Simulation summary

Crystal & System & Functional & Remark & IR intensity per cell with the field normal to the surface [km/mol] \\
\hline
low-cristobalite SiO2(101) (single-silanol coverage: 4.9 nm⁻²) & band of the bend of OH bonded to Si (mixed with the Si-O stretch of OH bonded to Si; motion of the slab's own bonds; one mode per cell) at the reacting site before the step O-H* + BCl3 → O-BCl2* + HCl, 1.6 nm² surface cell & DFT (PBEsol) & not checked against measurements & 11 \\